Within r2SCAN+SOC, Zr2N2Te (P-3m1) is found to have a calculated energy gap of 0.00 eV.

Within TASK, Ag substituting for Zn in ZnGeO3 (Pnma) (1 in 8) is found to have a total spin moment per cell of 1 Bohr magnetons and a largest local magnetic moment (spin contribution) of 0.464 Bohr magnetons.

Within DFT-PBEsol, MgPb2SSe2 (P3m1, no. 156) is found to have a lowest ω_opt(Γ) (< 0 if imaginary) of 49.85 cm^-1.

Sb substituting for Ti in C15 TiCo2 (Fd-3m) (1 in 16) was studied in DFT (LDA) (remark: doubtful: it includes the strain energy of another functional's geometry), where its substitution energy equals 1.11 eV.

Arsenic incorporated on the oxygen sublattice (As_O) (site 1 of 4) in strontium dialuminate (SrAl4O7) (C2/c, no. 15) (1 in 28) was studied in r2SCAN+D3(BJ), where its total spin moment per cell equals 1 Bohr magnetons and its largest local magnetic moment (spin contribution) equals 0.342 Bohr magnetons.

Within SevenNet-0 (machine-learned potential), Co6HfTi2Si6 (Fmmm, no. 69) is found to have a ΔH_f of -0.70 eV/atom.

Within PBEsol+DMFT, L21 ScNi2Ga is found to have a largest persistent d-electron local moment in the paramagnet of 0.081 Bohr magnetons, a largest instantaneous d-electron local moment of 1.001 Bohr magnetons and a quasiparticle mass enhancement of 1.266.

Sr5Ga2Bi (I4/mcm, no. 140) was studied in DFT-PBEsol, where its elastic constant C33 equals 30.28 GPa, its elastic constant C44 equals 21.66 GPa and its Poisson's ratio from the Hill-averaged bulk and shear moduli equals 0.273.

Within r2SCAN+D3(BJ), a sheet of ZrP2O6F2 (P-3m1) (1 layer) is found to have a cleavage energy E_cl of 0.27 J/m^2.

Within DFT-HSE06, the (110) surface plane of Cs2NaCrF6 (Fm-3m, no. 225) (9.2 Å film) is found to have an IP of 6.72 eV.

Within DFT-HSE06, Cu2Sn2P3Sb (C2, no. 5) is found to have an electronic DOS in a window of about ±0.4 eV centered on the Fermi energy of 0.330 states/eV per atom.

Ge3Si3N8 (Cc, no. 9) was studied in DFT-r2SCAN, where its electron effective mass m* equals 0.37 m_e.

Within AM05, MgCu2TiS4 (I-4) (remark: doubtful) is found to have an electron effective mass m* of 1.35 m_e.

Within PET-OMAD-S (machine-learned potential), Cs5AuAs2 (R-3m, no. 166) is found to have a bulk elastic modulus of 17 GPa.

Within DFT-PBEsol, a neutral bismuth vacancy (V_Bi) in La4BiAs2Te (P2/m, no. 10) (32-atom cell) is found to have an electronic DOS in a window of about ±0.4 eV centered on the Fermi energy of 0.467 states/eV per atom.

Within PET-OMat-S (machine-learned potential), the (001) surface plane of Ag4ZnIn2 (C2/m, no. 12) (14.6 Å film) is found to have a surface energy γ of 0.50 J/m^2.

Within DFT-r2SCAN, dialuminum trisulfide (Al2S3) (I4_1md, no. 109) is found to have a bulk elastic modulus of 35 GPa.

Within DFT (LDA), a neutral zirconium-on-hafnium antisite defect (Zr_Hf) (next to 4 S) in Hf3ZrS7Te (Pm, no. 6) (24-atom cell, from the pure elements) (remark: doubtful: it includes the strain energy of another functional's geometry) is found to have an E_form of -0.10 eV.

Ca2Zr3O8 (C2/m) was studied in DFT-PBEsol, where its ΔH_f equals -3.38 eV/atom.

Ge substituting for Sn in Ag5InSn (P4/mmm) (1 in 4) was studied in DFT-r2SCAN, where its ⟨d_NN⟩ (dopant site, 8-fold coordination) equals 2.707 Å and its per-atom volume change ΔV/V_0 equals -1.590 %.

Zr6ZnSb2 (P-62m, no. 189) was studied in DFT-PBEsol, where its ΔH_f equals -0.58 eV/atom.

Silver incorporated on the palladium sublattice (Ag_Pd) (site 2 of 2) in BaPd3Ge (Imma, no. 74) (1 in 18) was studied in DFT-HSE06, where its substitution energy equals 0.98 eV.

Within DFT-HSE06, the (100) surface plane of Mg2Ru2P (P4/mbm, no. 127) (12.0 Å film) is found to have a calculated energy gap of 0.00 eV.

Within DFT-HSE06, a neutral copper-on-silicon antisite defect (Cu_Si) in LaCu2GeSi (I4mm, no. 107) (25-atom cell, from the pure elements) (remark: doubtful: it includes the strain energy of another functional's geometry) is found to have an E_form of 1.41 eV.